crystal & symmetry & case & method & result \\
\hline
Ru$_5$Ni & P$\bar{6}$m2 & on the lattice of Ru5Pt & r2SCAN meta-GGA & nearest-neighbor distance averaged over all atoms 2.658 angstrom; average of the 12 shortest interatomic distances from the Ni site 2.686 angstrom \\
In3Al2P3As2 & Imm2 & +2% biaxial strain in the (001) plane, other dimensions held & HSE06 hybrid DFT & nearest-neighbor distance averaged over all atoms 2.525 angstrom; shortest P nearest-neighbour distance 2.444 angstrom; maximum first-shell bond length around phosphorus 2.585 angstrom \\
Ag2CuSbS4 & I-4 & on the lattice of Ag2CuAsS4 & r2SCAN meta-GGA & nearest-neighbor distance averaged over all atoms 2.315 angstrom; average of the 4 shortest interatomic distances from the Sb site 2.367 angstrom \\
chalcopyrite ZnGeP2 & I-42d & +1% biaxial strain in the (110) plane, other dimensions held & r2SCAN meta-GGA & nearest-neighbor distance averaged over all atoms 2.352 angstrom; shortest Zn nearest-neighbour distance 2.373 angstrom; maximum first-shell bond length around zinc 2.382 angstrom \\